- Si–Ge bond cleavage in SiH₂(GeH₃)-GeH₃ (a cluster model of SiGe) by NH₃ in aqueous solution, 1 M etchant, +3 explicit H2O, direct reaction, no adduct formed: r2SCAN-D4/SMD//B3LYP-D4 (remark: this method missed its lab check; no saddle was found, so a constrained structure stands in for it) TS1 Gibbs energy minus the sum of the isolated reactant Gibbs energies (Si-N formation, Si-Ge scission, T = 25 °C) 122.7 kJ mol⁻¹
- neutral aqueous hydrolysis of SiH₂F-H at the Si–H bond, +3 explicit H2O, pure H2O, associative: PBE0-D3(BJ)/SMD//B3LYP-D4 (remark: this method missed its lab check; no saddle was found, so a constrained structure stands in for it; in ωB97M-V/SMD it lies below a neighboring minimum, so is no barrier from that side) G_rel of the 1st TS (forming Si–O bond, 25 °C, zero at separated reactants) 17.9 kJ mol⁻¹
- Ge–Si bond oxidation in GeH₃-SiH₃ (SiGe cluster model) by aqueous H₂O₂, stepwise oxidation mechanism, 3 additional explicit waters, etchant concentration 1 mol/L: ωB97M-V/C-PCM//B3LYP-D4 (remark: this method missed its lab check; in ωB97M-V/SMD it lies below a neighboring minimum, so is no barrier from that side) ΔG‡(TS1) relative to separated reactants (Si–O formation + 2 H transfers, 25 °C) 108.7 kJ mol⁻¹
- F⁻-induced Si–H bond scission in the SiGe model cluster Si(GeH₃)₂F–H in water, associative attack at 1 molar etchant, with 3 more water molecules included explicitly: ωB97M-V/SMD//B3LYP-D4 (remark: this method missed its lab check; no saddle was found, so a constrained structure stands in for it) G_rel of the 1st TS (forming Si–F bond, 25 °C, zero at separated reactants) 31.7 kJ mol⁻¹
- aqueous Ge-O scission with F⁻ as the etching species (GeH₂(SiH₃)-OH cluster for SiGe), associative attack at 1 molar etchant, with 3 more water molecules included explicitly: DLPNO-CCSD(T)/CBS//B3LYP-D4 plus ωB97M-V/SMD solvation (remark: this method missed its lab check; no saddle was found, so a constrained structure stands in for it) G_rel of the 1st TS (forming Ge–F bond, 25 °C, zero at separated reactants) 47.9 kJ mol⁻¹, G(TS3, Ge-O breaking) − ΣG(isolated reactants) at 25 °C 90.5 kJ mol⁻¹
- aqueous Ge-O scission with HF₂⁻ as the etching species (GeCl₃-OGeH₃ cluster for GeO₂), associative attack at 1 molar etchant, with 3 more water molecules included explicitly: ωB97M-V/SMD//B3LYP-D4 (remark: this method missed its lab check; no saddle was found, so a constrained structure stands in for it) G_rel of the 1st TS (forming Ge–F bond, 25 °C, zero at separated reactants) 39.1 kJ mol⁻¹
- Si-Cl bond breaking on halogen-etched silicon with H2O as the attacking species (SiH(SiH₃)₂-Cl cluster, aq.), +3 explicit H2O, pure H2O, associative: LC-ωPBE-D3(BJ)/SMD//B3LYP-D4 (remark: this method missed its lab check; no saddle was found, so a constrained structure stands in for it) G_rel of the 1st TS (forming Si–O bond, 25 °C, zero at separated reactants) 27.7 kJ mol⁻¹
- the aqueous cleavage of the Si-O bond of SiH3-OSiH3 (a cluster model of hydrogen silsesquioxane) by HF with H3O⁺, 3 further explicit waters, etchant at 1 mol/L, its parts already together, associative path: ωB97M-V/SMD//B3LYP-D4 (remark: this method missed its lab check; in ωB97M-V/SMD it lies below a neighboring minimum, so is no barrier from that side) ΔG‡(TS1) relative to separated reactants (Si–F formation + 2 H transfers, 25 °C) 55.0 kJ mol⁻¹, Gibbs energy ΔG of transition state 2 (transfer of hydrogen) relative to the infinitely separated reactants at 25 °C 49.2 kJ mol⁻¹
- reaction of aqueous HF₂⁻ with Si(SiH₃)₃-Br (a cluster model of Si after halogen etching) that breaks the Si-Br bond, associative attack at 1 molar etchant, with 3 more water molecules included explicitly: PBE0-D3(BJ)/SMD//B3LYP-D4 (remark: this method missed its lab check; no saddle was found, so a constrained structure stands in for it) G_rel of the 1st TS (forming Si–F bond, 25 °C, zero at separated reactants) 33.6 kJ mol⁻¹, ΔG of TS2 vs. separated reactants (Si–Br cleavage, 25 °C) 42.7 kJ mol⁻¹
- H₃O⁺-promoted hydrolysis of the Ge-F bond of [GeF₄-F]⁻ in water, associative attack at 1 molar etchant, with 3 more water molecules included explicitly: ωB97M-V/C-PCM//B3LYP-D4 (remark: this method missed its lab check; a structure keeps a stray imaginary mode) G_rel of the 1st TS (forming Ge–O bond, 25 °C, zero at separated reactants) 34.6 kJ mol⁻¹
- attack of an F⁻ ion on Ge(GeH₃)₂F–H (a cluster mimicking germanium) with Ge–H bond cleavage under aqueous conditions, associative attack at 1 molar etchant, with 3 more water molecules included explicitly: ωB97M-V/SMD//B3LYP-D4 (remark: this method missed its lab check; no saddle was found, so a constrained structure stands in for it; in ωB97M-V/SMD it lies below a neighboring minimum, so is no barrier from that side) G_rel of the 1st TS (forming Ge–F bond, 25 °C, zero at separated reactants) 30.9 kJ mol⁻¹
- aqueous Si-O bond rupture in the SiF₃-OSi(NH₂)₃ cluster model of Si oxynitride with OH⁻ as the etching species, associative attack at 1 molar etchant, with 3 more water molecules included explicitly: ωB97M-V/SMD//B3LYP-D4 (remark: this method missed its lab check; no saddle was found, so a constrained structure stands in for it) G_rel of the 1st TS (forming Si–O bond, 25 °C, zero at separated reactants) 39.1 kJ mol⁻¹
- Ga–As bond oxidation in Ga(OH)₂(H₂O)-AsH₂ (GaAs cluster model) by aqueous H₂O₂, stepwise oxidation mechanism, 4 additional explicit waters, etchant concentration 1 mol/L: ωB97M-V/SMD//B3LYP-D4 (remark: this method missed its lab check; probably too high, as this functional overestimates saddles with a long O-O bond; includes the metal's uptake of water; the metal may hold too few waters) Gibbs energy of the first transition state relative to the separated reactants (As-O forms, O-O breaks and 2 H transfers, 25 °C) 105.8 kJ/mol
- aqueous Si-Sn scission with HF₂⁻ as the etching species (SiF₃-SnH₃ cluster for SiGeSn), associative attack at 1 molar etchant, with 3 more water molecules included explicitly: ωB97M-V/C-PCM//B3LYP-D4 (remark: this method missed its lab check; no saddle was found, so a constrained structure stands in for it) G_rel of the 1st TS (forming Si–F bond, 25 °C, zero at separated reactants) 30.0 kJ mol⁻¹
- aqueous peracetic acid oxidation of the Si-Ge bond in a Si(OSiH₃)₃-GeH₃ cluster representing SiGe with a native oxide layer, stepwise oxidation mechanism, 3 additional explicit waters, etchant concentration 1 mol/L: ωB97M-V/C-PCM//B3LYP-D4 (remark: this method missed its lab check; in ωB97M-V/SMD it lies below a neighboring minimum, so is no barrier from that side) G(TS1) − G(separated reactants) for Si–O bond formation with H transfer at 25 °C 81.7 kJ mol⁻¹
- Ge–O bond cleavage in GeH₂(SiH₃)-OH (a cluster model of SiGe) by HF together with H₃O⁺ in aqueous solution, associative mechanism, 3 additional explicit waters, preformed etchant complex at 1 mol/L: PBE0-D3(BJ)/SMD//B3LYP-D4 (remark: this method missed its lab check; no saddle was found, so a constrained structure stands in for it) G(TS1) − G(separated reactants) for Ge–F bond formation with H transfer at 25 °C 30.0 kJ mol⁻¹, ΔG of TS2 vs. separated reactants (Ge–O cleavage, 25 °C) 18.9 kJ mol⁻¹